Calculated properties

Q: What does LDA give for selenium-site nitrogen (NSe) (site 2 of 3) in monoclinic Y$_6$AsSe$_5$ in C2/m (1 in every 15 substituted)?
A: The mean density of states in a window of roughly ±0.4 eV centred on E$_F$ is 0.417 states/eV per atom.

Task: estimate the r2SCAN result for monoclinic Sc$_2$Hf$_2$N$_3$ in C2/m.
Answer: calculated bandgap energy 0.00 eV

Task: estimate the PET-OMat-S (machine-learned potential) result for a neutral zirconium-site vacancy (v$_{\mathrm{Zr}}$) (site 1 of 4) in triclinic Zr$_4$VCN$_4$ in P1 (supercell size: 30 atoms, reference: pure elements).
Answer: formation enthalpy 3.30 eV

As measured, Al2O3 (amorphous) has an electron affinity of 3 eV.
Task: estimate the sX-LDA result for the (10-10) surface of Al2O3 in P63/mmc (10.5 Å film).
Answer: E$_{vac}$ − E$_{CBM}$ 3.50 eV

Task: estimate the r2SCAN result for a neutral zirconium-site vacancy (VZr) (14-fold site) in hexagonal Zr$_6$NiGa$_2$ in P$\bar{6}$2m (27-atom supercell).
Answer: maximum displacement of a host atom from its unrelaxed position 0.164 Å

Q: What does r2SCAN+rVV10 give for orthorhombic Mo$_3$W$_5$Cr in Imm2?
A: The mean density of states in a window of roughly ±0.4 eV centred on E$_F$ is 0.517 states/eV per atom and the energy relative to the composition-weighted average of Mo$_8$Cr and W$_8$Cr in their I4/mmm forms is -3.061 meV per atom.

Experimentally, undoped BaTiO3 (tetragonal, P4mm) has a band gap of 3.2 eV.
Q: What does HSE06 give for titanium-site magnesium (MgTi) in tetragonal BTO in P4mm (dopant: Mg, 25%)?
A: The calculated largest spacing between adjacent energy levels near the Fermi level is 3.898 eV and the calculated highest occupied to lowest unoccupied eigenvalue gap is 0.000 eV.

Task: estimate the HSEsol result for the (001) surface of TaTi2O6 in P42/mnm (4.5 Å film) (remark: doubtful: this k-mesh is coarse for a metal).
Answer: E$_{vac}$ − E$_{CBM}$ 2.86 eV

Task: estimate the HSE06 result for tetragonal Ti$_2$NbWCo$_2$ in I4/mmm (remark: doubtful: it includes the strain energy of another functional's geometry).
Answer: energy relative to the composition-weighted average of Ti$_3$WCo$_2$ and Nb$_3$WCo$_2$ in their P4/mmm forms 119.4 meV per atom

Task: estimate the HSE06 result for germanium-site palladium (PdGe) in cristobalite-type germania in P4$_1$2$_1$2 (1 in every 8 substituted).
Answer: cell length a 5.080 Å, cell length c 7.601 Å, average bond length at the dopant site (4 nearest neighbors) 1.891 Å and volume change per atom 3.463 %

Q: What does LDA give for a rhombohedral PdCu$_2$Sn$_4$(10$\bar{1}$1) slab in R$\bar{3}$m (thickness t = 3.7 Å)?
A: The calculated bandgap energy is 0.00 eV.

Q: What does r2SCAN+D4 give for neutral interstitial fluorine (F$_{\mathrm{i}}$) in orthorhombic Sr$_2$CdO$_3$ in Immm (30-atom supercell)?
A: The total magnetic moment per cell is 1 Bohr magnetons and the maximum local spin moment is 0.404 Bohr magnetons.